DFT results

| compound | space group | method | remark | result |
|---|---|---|---|---|
| Zr2TaFe | P4mm | DFT-r2SCAN | metallic, and in good metals electrons carry most of the heat | B/G 2.39; longitudinal speed of sound 4.38 km s⁻¹; shear wave velocity 2.27 km s⁻¹; vm 2.54 km s⁻¹; Debye temperature 286 K; minimal lattice thermal conductivity (k_min) 0.71 W m-1 K-1 |
| MgIn2Sn | No. 123 | DFT-r2SCAN | - | number of 5s electrons per indium atom in filled states 1.3; occupied In 5s band centre relative to EF -4.91 eV; number of 5p electrons per indium atom in filled states 2.1; occupied In 5p band centre relative to EF -3.70 eV; number of 5s electrons per tin atom in filled states 1.6; occupied Sn 5s band centre relative to EF -6.75 eV |